First-principles data

Cs$_{2}$MgI$_{4}$ in I4/mmm
functional: PBEsol
volume: 44.6 Å³ per atom